CaCu2O3 [Pmmn] (+3% uniaxial strain along [100]) was studied in r2SCAN meta-GGA, where its longest Cu bond length in the first coordination shell equals 2.101 Å and its strain averaged over the two transverse directions equals -1.101 %.

CuInBr4 [C2/m] (+2.4% biaxial strain in the (100) plane) was studied in r2SCAN+D3(BJ), where its longest Cu bond length in the first coordination shell equals 2.724 Å and its out-of-plane strain ε⊥ for the (100) orientation equals -1.661 %.